We ran a mean-field microkinetic model on optB88-vdW//rev-vdW-DF2 (worse than guessing on published processes) on thermal ALD of Ru on Ru(10-11) using (ethylbenzene)(1,3-cyclohexadiene)Ru(0) followed by O2 (doses: 10 Pa for 2 s then 100 Pa for 10 s, with 5 s purges, PhEt: ethylbenzene, chd: 1,3-cyclohexadiene) (remark: this model missed its lab check; the model has no sink for the precursor's carbon, so any that stays limits growth; saturation is unsure, as dense layers rebuild the surface; no growth of Ru, with solid RuO2 favoured; that may be false, as this functional puts deposition too far uphill; the lack of growth may be false, as a ligand can't leave in the model) and found that its net growth per cycle of ruthenium at a deposition temperature of 100 °C is 0.00 atoms/nm².